Computed values

PBEsol gives a neutral Ga-site vacancy (VGa) (next to 4 N) in Al3Ga3N4As2 in P3m1, #156 (36-atom cell, μ_i = μ_i(pure element)) an E_form of 0.66 eV.

M05-2X gives SnPb5S5Te in P3m1, #156 a calculated widest DOS gap near the Fermi level E_F of 2.037 eV and a calculated E_gap (HOMO-LUMO) of 2.037 eV.

HSE06 gives CoNb3C4 in Pm-3m, #221 a N(E) within ~0.4 eV of E_F of 0.245 states/eV per atom, a spin polarisation in the vicinity of the Fermi level of 17.84 %, a VRH shear modulus G of 197.2 GPa, an E_VRH of 486.6 GPa, a highest spin moment of any atom of 1.320 μ_B and a Poisson's ratio ν_H in the Hill approximation of 0.234.

HSE06 predicts that a neutral P antisite on the Al site (PAl) (next to 4 P) in Al3InP2As2 in P3m1, #156 (32-atom cell, μ_i = μ_i(pure element)) (remark: doubtful: it includes the strain energy of another functional's geometry) has an E_form of 3.25 eV.

HISS predicts that SrYAgSTe2 in Cmcm has a calculated E_g (direct) of 2.408 eV and a m_h* (harmonic average over directions) of 0.400 m0.

DD-r2SCANH predicts that Pb substituting for Ti in LiNbO3-type ZnTiO3 in R3c (1 in 8) has a calculated widest DOS gap near the Fermi level E_F of 4.295 eV and a calculated E_gap (HOMO-LUMO) of 4.295 eV. Experiment gives undoped ZnTiO3 (R-3) a band gap of 3.1 eV.

MS2 gives In replacing Sn (InSn) (site 1 of 3) in Si4GeSn3 in P3m1, #156 (16.7% In-doped) a N(E) within ~0.4 eV of E_F of 0.152 states/eV per atom.

TASK predicts that Mo replacing Cd (MoCd) in wurtzite cadmium(II) selenide in P6_3mc, #186 (substituted fraction x = 1/18) (remark: doubtful) has a total spin magnetic moment of the cell of 0.042 μ_B and a highest spin moment of any atom of 0.023 μ_B.

HSE06 gives the (001) face of vanadium(II) oxide (VO) in P4/nmm, #129 (slab thickness = 4.5 Å) (remark: doubtful) a work function Φ of 3.30 eV.

r²SCAN gives C replacing B (CB) in hexagonal magnesium diboride (substituted fraction x = 1/48) an a-axis length of 3.062 Å, a unit-cell parameter c of 3.508 Å, an average distance from the impurity site to the 3 nearest atoms of 1.690 Å and a relative change in volume per atom of -0.490 %.

r²SCAN gives a (110)-oriented slab of barium vanadium trisulfide (BaVS3) (~11 Å thick) a N(E) within ~0.2 eV of E_F of 0.301 states/eV per atom, a spin polarisation in the vicinity of the Fermi level of 62.88 % and a highest spin moment of any atom of 1.054 μ_B.

r²SCAN gives Al2Fe3 in Fdd2, #43 a magnetic moment of 1.41 μ_B/atom.